Simulation summary

Formula & System & Functional & Remark & Result \\
\hline
the reaction MoO2Cl2* → MoO2Cl* + Cl* on Mo(110) precovered with 10.7 H per nm² & 1.12 nm² cell & harmonic transition-state theory on optB88-vdW//rev-vdW-DF2 & the same calculation in rev-vdW-DF2 missed its lab check on clean surfaces' barriers; may be too fast, as any rise to the separated fragments isn't counted & log10 of the reaction probability per collision from the gas (300 °C, if the layer doesn't block it) 0.0 \\
elementary step CH$_3$OH* → CH$_2$OH* + H* on CO-covered Rh(111) with 9.9 preadsorbed CO per nm² & 1.01 nm² cell & harmonic transition-state theory on optB88-vdW//rev-vdW-DF2 & the same calculation in rev-vdW-DF2 missed its lab check on clean surfaces' barriers; the barrier may be too high, as the path starts above the reactants' lowest state; any barrier to entering the layer is left out & log10 of the reaction probability per collision from the gas (300 °C, if the layer doesn't block it) -5.0 \\
reaction Cu(iPr-amd)* → Cu* + iPr-amd* on Al-terminated θ-CuAl2(001) precovered with 21.9 Cu per nm² & 1.83 nm² cell, iPr-amd: N,N'-diisopropylacetamidinate & harmonic transition-state theory on r²SCAN+rVV10//rev-vdW-DF2 & the same calculation in rev-vdW-DF2 missed its lab check on clean surfaces' barriers; the saddle has no imaginary mode on a rigid slab; the surface itself rearranges; counts from the reactant's rearranged layer; the layer is metastable; may be too fast, as any rise to the separated fragments isn't counted & log10 of the reaction probability per collision from the gas (300 °C) 0.0 \\
reaction N2H4* → 2 NH2* on Ir(111) precovered with 1.9 (MeCp) per nm² & 1.61 nm² cell & harmonic transition-state theory on rev-vdW-DF2 & this method missed its lab check on clean surfaces' barriers; any barrier to entering the layer is left out & log10 of the reaction probability per collision from the gas (300 °C, if the layer doesn't block it) 0.0 \\
reaction Ru(cymene)(chd)* → Ru(cyclo[CH2CHCHCHCHCH])(cymene)* + H* on Ru(0001) precovered with 5.7 NH per nm² & 1.59 nm² cell, chd: 1,3-cyclohexadiene, cymene: p-cymene & harmonic transition-state theory on r²SCAN+rVV10//rev-vdW-DF2 & the same calculation in rev-vdW-DF2 missed its lab check on clean surfaces' barriers; any barrier to entering the layer is left out; may be too fast, as any rise to the separated fragments isn't counted & log10 of the reaction probability per collision from the gas (300 °C, if the layer doesn't block it) -0.3 \\